First-principles data

cubic indium(III) oxide, Se substituting for O (Se_O), q = +4, off-site relaxation to a geometry resembling Se_i + neighboring vacancy, w/o free-carrier scattering; HSE06 (partly with r²SCAN force constants) + T-matrix and Boltzmann transport (remark: the same calculation in r2SCAN missed its lab check on dopants that give free carriers; the defect's scattering is probably a little low); n_defect for a 10% reduction in κL at 300 K: 5.3e+18 cm^-3; n_defect for a 50% reduction in κL at 300 K: 1e+20 cm^-3